Formula  Symmetry  Functional  Energy of formation [eV per atom]
Bi3Pd4Ba2Li  P-4m2  r2SCAN+rVV10  -0.69
CdCsAsSe3  P2_1/c  r2SCAN+rVV10  -0.76